cubic perovskite SrFeO3 [Pm-3m], spins 120° spiral by DFT (PBEsol) => ⟨dNN⟩ 2.055 Å
tetragonal Rb₂CaMgSb₂ [P4̄m2], +1% [001] uniaxial strain by PET-MAD-S 1.6 (machine-learned potential) => cell volume per atom 37.3 Å³ per atom
tetragonal Mn₃Fe₃PtCo [P4mm], -0.75% biaxial strain parallel to (001) by DFT (r2SCAN) => D(E) averaged from about 0.2 eV below to about 0.2 eV above EF 1.005 states/eV per atom, electron spin polarization in an energy window around EF -3.87 %, maximum local spin moment 3.045 μ_B
orthorhombic GeS₂ [Ibam] by vdW-DF-cx => electron band mass 0.60 m_e
orthorhombic Sn₂Si₄C₅Ge [Pmm2] by DFT (PBEsol) => cell volume per atom 13.4 Å³ per atom
Be2Zn2TeS3 [Cm] by DD-r2SCANH => computed smallest valence-to-conduction band gap at the same k-point 2.591 eV
fluorite-type PtSn₂ [Fm3̄m], -1.5% biaxial strain parallel to (111) by DFT (PBEsol) => D(E) averaged from about 0.2 eV below to about 0.2 eV above EF 0.350 states/eV per atom, mean magnitude of the group velocity on the Fermi surface 8.496 10⁵ m/s, strain energy Es 3.791 meV per atom, mean biaxial stress (tension positive) -1.722 GPa
tetragonal In₃BiTe₂ [I4/mmm] by DFT (LDA) => D(E) averaged from about 0.2 eV below to about 0.2 eV above EF 0.405 states/eV per atom
PbCdSn2Se4 [Cccm] by DFT (LDA) (remark: doubtful: it includes the strain energy of another functional's geometry) => configurational energy (I4/mmm ordering taken as zero) 7.157 meV per atom
AuSi4As2 [C2/m] by HSE03+SOC => D(E) averaged from about 0.2 eV below to about 0.2 eV above EF 0.257 states/eV per atom
monoclinic SeTe [C2/m], -2% biaxial strain parallel to (001) by r2SCAN+rVV10 => computed bandgap energy 0.00 eV [experimental value: unstrained Se0.5Te0.5 (alloy, P3121): optical gap 0.75 eV (approximate, nominal composition, optical absorption)]
rhombohedral MgIn₂HfO₆ [R3̄], -1.5% [11̄00] uniaxial strain by hybrid DFT (HSE06) => lattice constant c 14.68 Å, volumetric mass density 7.138 g/cm³, ⟨dNN⟩ 2.077 Å, minimum first-shell distance around O 2.072 Å, maximum first-shell O–neighbour separation r_max 2.381 Å, average transverse strain 0.442 %
monoclinic C₂₀H₁₂F₂N₄O₄ [Cc] by rVV10 => lowest ω_opt(Γ) (< 0 if imaginary) 25.02 cm⁻¹
MgPbSSe [R3m], -1.2% uniaxial strain along [0001] by HSE06@PBE => computed smallest valence-to-conduction band gap at the same k-point 1.602 eV
UGa2 [P6/mmm] by DFT (PBEsol) (remark: doubtful: the cell's symmetry or starting geometry may have kept it from a lower structure) => lowest ω_opt(Γ) (< 0 if imaginary) 111.4 cm⁻¹
trigonal In₂GaSe₂S [P3m1], external pressure of 0.5 GPa by rev-vdW-DF2 => hole effective mass mh* harmonically averaged over directions 0.116 m_e
AsCl5 [C2/m], at 2 GPa by GW (G0W0@r2SCAN) => computed smallest valence-to-conduction band gap at the same k-point 3.065 eV
tetragonal KAu₂P [I4̄2d], -1.5% biaxial strain parallel to (001) by hybrid DFT (HSE06) (remark: doubtful) => cell volume per atom 31.1 Å³ per atom
hexagonal Fe₆In₂SnSb [P6̄m2], (112̄0)-layered antiferromagnetic order by DFT (PBEsol) => net spin moment 0.00 μ_B/atom
orthorhombic SrS₃ [Aea2], +2.4% biaxial strain parallel to (001) by vdW-DF3-opt1 (remark: doubtful: the result may have an error that comes from the set-up or the analysis) => electron band mass 0.82 m_e
rhombohedral Sn₃SbO₄F₃ [R3], fixed Sn₃AsO₄F₃ cell by DSH => computed smallest valence-to-conduction band gap at the same k-point 4.963 eV
orthorhombic ZnSiN2 [Pna21], +1.8% shear strain between [100] and [010] by DFT (r2SCAN) => median optical excitation energy 9.501 eV, strain energy Es 1.412 meV per atom, shear stress σs 2.439 GPa
Ti2MoGe6 [C222], -1% biaxial strain in the (001) plane by SevenNet-l3i5 (machine-learned potential) => strain energy Es 2.460 meV per atom, mean biaxial stress (tension positive) -2.494 GPa
tetragonal Li₅CoSeO₂ [P4/mmm] by MS-PBEl (remark: doubtful) => hole effective mass mh* harmonically averaged over directions 3.222 m_e
Al2SeS [Cm] by DFT (LDA) => hole effective mass mh* harmonically averaged over directions 0.479 m_e
hexagonal BaGe₃O₄ [P6̄2c], fixed BaSn₃O₄ cell by DFT (PBEsol) => computed smallest valence-to-conduction band gap at the same k-point 2.265 eV
trigonal Lu₂Ge₂O₅ [P3̄m1] by DFT (r2SCAN) (remark: doubtful: it includes the strain energy of another functional's geometry) => formation energy -2.23 eV/atom
triclinic AlS₂ [P1̄] by rev-vdW-DF2 => computed smallest valence-to-conduction band gap at the same k-point 1.632 eV
Y3Co3In [Cmcm] by DFT (r2SCAN) => D(E) averaged from about 0.4 eV below to about 0.4 eV above EF 0.855 states/eV per atom, electron spin polarization in an energy window around EF -27.34 %, Voigt–Reuss–Hill shear modulus 28.45 GPa, isotropic Young's modulus in the Voigt–Reuss–Hill (VRH) scheme 74.96 GPa, Poisson's ratio νH in the Hill approximation 0.317, longitudinal acoustic velocity (polycrystalline average) 4.043 km/s
tetragonal La₃Ni₂N₃P₂ [I4/mmm] by DFT (r2SCAN) => lattice parameter along the a axis 3.803 Å, lattice constant c 21.40 Å, volumetric mass density 6.846 g/cm³, ⟨dNN⟩ 2.170 Å
triclinic C₁₀H₆Se₂ [P1̄], external pressure of 1.5 GPa by HSE06+D3 => electron band mass 1.17 m_e
MoWIr6Ge8 [R3] by DFT (PBEsol) => cell volume per atom 15.0 Å³ per atom